Calculated properties

crystal & system & method & remark & shortest bond length O-Hf [Å] & longest bond length O-Hf [Å] & bond length O-Hf (to the adsorbate) [Å] \\
\hline
hydroxylated m-HfO$_{2}$(-111) with terminal and bridging OH coverages of 2.3 and 2.3 nm⁻² & surface O atom (bonded to 2 Hf, and to Hf of the adsorbate; 0.6 Å below the adsorbate-free surface's top heavy atom) beside the adsorbed product of the step O-H* + HfBr4 → O-HfBr3* + HBr, coverage = 0.76/nm2 & r2SCAN+rVV10 & the product may have lower forms & 2.11 & 2.26 & 1.99 \\